{"formula": "cubic Si", "sg": "Fd-3m, no. 227", "case": "interstitial Si at the full screw dislocation core, Burgers vector 1/2⟨110⟩, line along ⟨110⟩, core structure: glide set, reconstructed with a double period, one defect per 15.4 Å of line", "xc": "r2SCAN", "remark": "not checked against measurements", "(0/-1) transition level above the bulk valence band maximum for the defect at the dislocation core [eV]": 0.52, "bulk defect level (+2/+1) above Ev [eV]": 0.42, "bulk defect level (+1/0) above Ev [eV]": 0.47}
{"formula": "hexagonal gallium nitride GaN", "sg": "P63mc, no. 186", "case": "cobalt on the gallium sublattice at a threading screw dislocation with b = [0001], Burgers vector [0001], line along [0001], lowest core structure found, one defect per 10.4 Å of line", "xc": "r2SCAN", "remark": "not checked against measurements", "(+1/0) transition level above the bulk valence band maximum for the defect at the dislocation core [eV]": 1.43, "(0/-1) transition level above the bulk valence band maximum for the defect at the dislocation core [eV]": 2.18, "bulk defect level (+1/0) above Ev [eV]": 0.14, "bulk defect level (0/-1) above Ev [eV]": 1.27}
{"formula": "cubic C1 Si1", "sg": "F-43m, no. 216", "case": "gallium on the silicon site at the undissociated screw dislocation, Burgers vector 1/2⟨110⟩, line along ⟨110⟩, core structure: glide set, reconstructed with a double period, one defect per 12.3 Å of line", "xc": "r2SCAN", "remark": "not checked against measurements", "(+1/0) transition level above the bulk valence band maximum for the defect at the dislocation core [eV]": 0.60, "(0/-1) transition level above the bulk valence band maximum for the defect at the dislocation core [eV]": 0.74, "bulk defect level (0/-1) above Ev [eV]": 0.17}
{"formula": "cubic gallium arsenide GaAs", "sg": "F-43m, no. 216", "case": "Ga vacancy at the Ga core of the 60° perfect dislocation, Burgers vector 1/2⟨110⟩, line along ⟨110⟩, glide plane (111), core structure: glide set, with a 5/7 ring and a single period, one defect per 16.0 Å of line", "xc": "r2SCAN", "remark": "not checked against measurements; includes the potential of a charged line, which depends on the cell", "(0/-1) transition level above the bulk valence band maximum for the defect at the dislocation core [eV]": 0.26}
{"formula": "cubic B1 P1", "sg": "F-43m, no. 216", "case": "germanium on the phosphorus sublattice at the B-core 30° Shockley partial dislocation, Burgers vector 1/6⟨112⟩, line along ⟨110⟩, glide plane (111), core structure: glide set, with its core atoms paired along the line, one defect per 12.8 Å of line", "xc": "r2SCAN", "remark": "not checked against measurements; includes the potential of a charged line, which depends on the cell", "(0/-1) transition level above the bulk valence band maximum for the defect at the dislocation core [eV]": 0.35}
{"formula": "cubic aluminum antimonide AlSb", "sg": "F-43m, no. 216", "case": "oxygen on the antimony sublattice at the Al-core 30° Shockley partial dislocation, Burgers vector 1/6⟨112⟩, line along ⟨110⟩, glide plane (111), core structure: glide set, with its core atoms paired along the line, one defect per 17.5 Å of line", "xc": "HSE06 on r²SCAN geometries", "remark": "not checked against measurements; includes the potential of a charged line, which depends on the cell", "(+1/-1) transition level above the bulk valence band maximum for the defect at the dislocation core [eV]": 0.94}
{"formula": "cubic indium phosphide InP", "sg": "F-43m, no. 216", "case": "As substituting for In at the In core of a 30° Shockley partial, Burgers vector 1/6⟨112⟩, line along ⟨110⟩, glide plane (111), core structure: glide set, with its core atoms paired along the line, one defect per 16.7 Å of line", "xc": "r2SCAN", "remark": "not checked against measurements; includes the potential of a charged line, which depends on the cell", "(+2/+1) transition level above the bulk valence band maximum for the defect at the dislocation core [eV]": 0.84}
{"formula": "cubic As1 B1", "sg": "F-43m, no. 216", "case": "germanium on the boron sublattice at the As-core 30° Shockley partial dislocation, Burgers vector 1/6⟨112⟩, line along ⟨110⟩, glide plane (111), core structure: glide set, with its core atoms paired along the line, one defect per 13.5 Å of line", "xc": "r2SCAN", "remark": "not checked against measurements; includes the potential of a charged line, which depends on the cell", "(+1/-1) transition level above the bulk valence band maximum for the defect at the dislocation core [eV]": 0.50}